Calculated properties

Within r2SCAN, a vacancy–H defect pair (Vac_O–H_i) in alpha-quartz SiO2 (spin state with total moment 0 μB for defect charge +3 and 1 μB for defect charge +2) (remark: one charge is never the lowest (negative U); the pair isn't bound at some charges; an unsure charge correction; from an extrapolated curve; such barriers missed their lab check, and real ones can be far lower) is found to have a non-radiative electron-capture barrier by Marcus theory, starting from charge state +3 of 0.49 eV and a Marcus barrier for hole capture in charge state +2 of 0.00 eV.
Within r2SCAN, ScAl3 (No. 221) (L12, (110)[1-10] shear, remaining stress components relaxed to zero) is found to have a relative volume change at 1.4% shear strain of 0.0 %, a relative volume change at 3.5% shear strain of 0.1 %, a relative volume change at 7% shear strain of 0.2 %, a relative volume change at 10.5% shear strain of 0.6 %, a relative volume change at 14% shear strain of 1.1 % and a relative volume change at 17.5% shear strain of 1.7 %.
Within r2SCAN, an unsupported (0001) film with a thickness of 0.49 nm, made of Ta2N (No. 164) (3 atomic layers thick, Ta surface and N subsurface layers on each side, 1.26 Å apart before relaxation) (remark: this method missed its lab check on elements' work functions) is found to have a workfunction ϕ of 4.88 eV.
N at an interstitial site in Zn3MgSe4 (No. 215) (alloy with an ordered atomic arrangement) was studied in DD-RSH-CAM (remark: a lower state may be missing; a charge may not be stable; the guest may have taken a host atom's site; this method missed its lab check), where its transition level ε(3+/1+) measured from the VBM equals 0.01 eV and its transition level ε(3+/1+) measured down from the CBM equals 3.37 eV.
Within HSE06, Al on Hf's site next to interstitial H in HfO2 (Pca21) (charge -1, spin 1/2, about C1 symmetry, nucleus: H with 1 O at 0.98 Å and 1 Hf at 2.38 Å, part of the defect, 2.74 Å from the atom with the most spin) (remark: this charge is never the stable one; the electron may be partly the host's own) is found to have an isotropic ¹H HFCC a_iso of 20.1 MHz, an axial component b of the ¹H hyperfine tensor (with A∥ = a + 2b) of 1.61 MHz, a ∫(ρ↑ − ρ↓) dV over the atom's Voronoi cell of 0.010 electrons and a local s-channel spin population (PAW-sphere projection) of 0.005 electrons.
a bilayer of GaSe-type GaInS2 (S-In-Ga-S from the bottom) on ZrS2 with its upper layer shifted 1/6 of the cell's long diagonal from AbC CbbC stacking (sites lettered from the bottom, anions in capitals, strained to a common lattice, AbC AccA is at 1/3) was studied in r2SCAN+rVV10 (remark: not checked against measurements), where its energy relative to AbC AccA stacking equals 43.99 meV per unit cell, its interlayer spacing d (between the facing atomic planes) equals 3.370 Å and its electrostatic potential difference (vacuum above minus vacuum below) equals 475.1 mV.
A Li–Ti defect pair (Li_Ga–Ti_Ga) in β-Ga2O3 (global-minimum configuration found for each charge state) was studied in HSE06 (remark: its two charges lie on unlike sites or axes; not checked against measurements), where its transition level ε(0/1−) measured from the VBM equals 1.18 eV, its pressure coefficient of ε(0/-1) − EV equals 6 meV/GPa and its d[EC − ε(0/-1)]/dP equals 41 meV/GPa.
A Be–Mg defect pair (Be_Si–Mg_Si) in 4H-SiC (Si(k) and Si(k) sites, total magnetization 0 μ_B (q = -2) and 1 μ_B (q = -3), metastable structure at q = -3) was studied in DD-r2SCAN (remark: the spin is unsure; the pair isn't bound at some charges; such values missed their lab check), where its relaxation energy in charge state -2, from the equilibrium geometry of charge state -3 equals 0.41 eV, its HR factor, q = -2, starting at the q = -3 geometry equals 6.5, its effective mode energy in charge state -2, one-dimensional -2/-3 configuration coordinate equals 55 meV, its relaxation energy in charge state -3, from the equilibrium geometry of charge state -2 equals 0.46 eV, its HR factor, q = -3, starting at the q = -2 geometry equals 6.6 and its effective mode energy in charge state -3, one-dimensional -2/-3 configuration coordinate equals 64 meV.
An O atom (bonded to 1 In, 1 Ga and 2 Zn; 2.44 Å from the defect) at an O vacancy holding two H (charge 0; as two H on metals; the missing O was bonded to 3 In and 1 Zn; nearest metals In at 2.0 Å, In at 2.1 Å, Zn at 2.5 Å, In at 2.6 Å and Zn at 3.2 Å) in amorphous In-Ga-Zn-O (In:Ga:Zn = 2:1:3) was studied in LAK on r2SCAN geometries (remark: such values missed their lab check; a learned potential made the glass), where its ¹⁷O C_Q equals 1.67 MHz.
Pb substituting for Al in alpha-Al2O3 (No. 167) (spin state with total moment 0 μB for defect charge +1 and 1 μB for defect charge 0) was studied in HISS (remark: this method missed its lab check), where its transition level ε(1+/0) measured from the VBM equals 4.88 eV and its transition level ε(1+/0) measured down from the CBM equals 4.56 eV.
Dissolved Na in Mo3Si (Pm-3n) (rich limits set by the pure elements or spontaneous vacancies, ignoring other compounds) was studied in RPBE on r2SCAN geometries (remark: the same calculation in r2SCAN missed its lab check), where its Mo-rich equilibrium activation enthalpy of diffusion via V_Mo, with its most stable site as the zero of energy equals 4.29 eV and its equilibrium Ea for Mo-vacancy-assisted diffusion from the ground-state site, Si-rich equals 3.88 eV.
Within PBE0-D3(BJ)/SMD//B3LYP-D4, neutral hydrolysis in water of the Hf–O bond in the Hf silicate cluster model HfF3–OSi(OH)3 (hydrolysis in pure H₂O, 3 explicit waters in addition to the reactants) (remark: this method missed its lab check; the metal has fewer neighbors than in many solids, so may react far more easily than its film; the metal may hold too few waters; ωB97M-V's barriers on metals are below measured ones; forms with a further bridge, which can be much lower, were left out) is found to have a free energy of activation ΔG_act (25 °C, max. rise from reactants or any prior minimum) of 64.0 kJ/mol and a per-bond log10 TST rate (rate in s⁻¹) in water alone at T = 25 °C of 1.6.
Within r2SCAN, an O atom (bonded to 2 Ga and 1 Zn; 3.08 Å from the defect) (the higher in coupling of 2 such) at an O vacancy (charge +2; the missing O was bonded to 1 Ga and 3 Zn; nearest metals Ga at 2.0 Å, Zn at 2.1 Å, Zn at 2.7 Å, Zn at 2.8 Å and Ga at 3.4 Å) in amorphous In-Ga-Zn-O (In:Ga:Zn = 1:3:6) (remark: such values missed their lab check; a learned potential made the glass) is found to have a ¹⁷O C_Q of 5.63 MHz and an electric field gradient asymmetry parameter of 0.79.
a bilayer of WSSe (S-W-Se from the bottom) on WSSe (Se-W-S from the bottom) with its upper layer shifted 1/6 of the cell's long diagonal from AbA AbA stacking (under a vertical pressure of 8 GPa, sites lettered from the bottom, anions in capitals, AbA BcB is at 1/3) was studied in r2SCAN+rVV10 (remark: not checked against measurements), where its stacking energy (enthalpy) relative to AbA BcB equals 190.40 meV per unit cell, its interlayer spacing d (between the facing atomic planes) equals 2.896 Å and its electrostatic potential difference (vacuum above minus vacuum below) equals -33.7 mV.
An ordered monolayer of the carboxylic acid C12H24O2 (R-COOH → RCOO* + H*, R = undecyl, H* on a surface anion) on adsorbate-free rutile-type TiO2(110) was studied in optB88-vdW on rev-vdW-DF2 geometries (remark: this kind of calculation missed its lab check; sensitive to the slab's thickness; at one density or more, not every molecule is bonded to the surface; at one density or more, protons moved, so the layer isn't quite the equation's product), where its surface density that minimises the energy per adsorbed molecule (2.61, 3.49 and 5.23 compared) equals 2.61 molecules/nm².
Within HISS, H_i defect in amorphous Sn-Zn oxide, cation ratio Sn:Zn = 1:2 (154-atom supercell, sample 1, EF at the CBM, referenced to ½H2) (remark: a learned potential made the glass; not checked against measurements; includes a lasting rearrangement of the glass) is found to have a formation energy E_f at the most favorable site for OH with two neighboring trapped electrons at charge -1 of -0.79 eV.
Within ωB97M-V/SMD//B3LYP-D4, the aqueous cleavage of the Si-N bond of Si(OH)2F-NHSiH3 (a cluster model of silicon nitride) by two HF (3 further explicit waters, etchant at 1 mol/L, its parts already together, associative path) (remark: this method missed its lab check; ωB97M-V's Si-N barriers are far below those from measured etch rates) is found to have a free energy of activation ΔG_act (25 °C, max. rise from reactants or any prior minimum) of 39.7 kJ/mol and a log10 of the pseudo-first-order Eyring rate constant per bond in s⁻¹ at 25 °C and 1 mol/L preassociated etchant of 5.8.
the gas-phase ion-pair formation e⁻ + SeCl(NMe2) → SeCl⁻ + NMe2⁺ (rearranged) + e⁻ was studied in PBE0-D3(BJ)//ωB97X-D3(BJ) (remark: not checked against measurements), where its thermochemical onset at 0 K equals 5.82 eV.
Within rev-vdW-DF2//r2SCAN+rVV10, the etch step (*Ge)2(*GeH)GeH + H2O(g) + H2O(g) → (*Ge)2GeH(OH) + *GeH2 + H2O(g) (H2O breaking the Ge-Ge dimer bond, with a second H2O as the proton's relay) on (2×1)-reconstructed Ge(100) surface with each dimer atom capped by a single H (lateral cell size: 1.28 nm²) (remark: r2SCAN+rVV10 missed its lab check on barriers) is found to have an activation energy from the adsorbed state of 1.07 eV and an overall energy barrier (largest increase from any state to a subsequent one, including desorption) of 1.07 eV.
loss of one H atom from adsorbed CF2CCHC(CF2)OH to the surface, forming CF2CCHC(CF2)O* and H*, on Al-terminated CuAl2(001) (θ phase) was studied in harmonic transition-state theory on rev-vdW-DF2 (remark: this method missed its lab check on barriers; the surface itself rearranges), where its log10 of the forward rate constant in s⁻¹ at 200 °C equals 6.6, its log10 of the forward rate constant in s⁻¹ at 300 °C equals 7.8, its log10 of the forward rate constant in s⁻¹ at 400 °C equals 8.6 and its log10(k_rev/s⁻¹) at 300 °C, per site at unit coverages equals -0.4.
Within RPBE//rev-vdW-DF2, the reaction Ti(CH3CH(CH3)O)4* → Ti(CH3CH(CH3)O)3(CH3C(CH3)O)* + H* on Si-terminated C54-TiSi2(111) precovered with 2.8 CH3CH(CH3)O per nm² (periodic surface cell of 1.82 square nanometres) (remark: the surface itself rearranges; the search may have missed a lower arrangement of the layer; the reactant is unbound in this method, so this means little) is found to have a forward activation barrier from the adsorbed reactant of 1.82 eV.
A N–Nb defect pair (N_O–Nb_Zr) in monoclinic ZrO2 (No. 14) (charge +1, spin 1/2, on the O site with 3 Zr at a mean 2.09 Å, about C1 symmetry, nucleus: Zr with 6 O at 2.03 to 2.27 Å and 1 N at 2.25 Å, 2.25 Å from the atom with the most spin) was studied in PBEsol on HSE06 geometries (remark: hardly checked against measurements for such a metal; this charge is never the stable one; the isotropic part lacks core polarization), where its axial hyperfine parameter b of ⁹¹Zr (defined by A∥ = a + 2b) equals 0.33 MHz.
Within HSE06 on r2SCAN geometries, an In atom (bonded to 4 O; to 5 O without the defect; 2.41 Å from the defect) at an O vacancy with one H 2.0 Å away (charge -1; as H on metal; the missing O was bonded to 3 In and 1 Ga; the metals nearest to the vacant site are Ga at 1.8 Å, In at 1.8 Å, In at 2.2 Å, In at 2.4 Å and Ga at 3.8 Å) in amorphous In-Ga-Zn-O (In:Ga:Zn = 3:2:1) (remark: such values missed their lab check, which had only other elements; a learned potential made the glass; it may ionize in a larger cell; metals trap two of the electrons, and in HSE06 such forms are almost never as stable as charge +1) is found to have a ¹¹⁵In quadrupolar coupling constant C_Q of 189 MHz.
Within PBEsol, Pb-doped Sr5Ti4O13 (Ruddlesden-Popper phase, 1 Sr replaced per 2 formula units) (stress-free, space group P1, the ideal Ruddlesden-Popper cell's axes a ≤ b, single domain at 0 K and fixed strain) (remark: the same calculation in r2SCAN+rVV10 missed its lab check; seems to include a switch that may be irreversible; the cell is polar, so this may be a frozen ferroelectric's response) is found to have an effective k value along a over ±1 MV/cm of 198, an a-axis polarisation induced by a field of 1 MV/cm in the less polarisable sense of 14.44 μC/cm2, a stored energy density ∫E dP from 0 to 1 MV/cm along a, in the stiffer sense of 5.08 J/cm³, an induced dipole moment per unit volume along a at 1 MV/cm (softer bias polarity) of 20.39 μC/cm2 and an energy stored per unit volume at 1 MV/cm along a, in the more easily polarised sense of 5.37 J/cm³.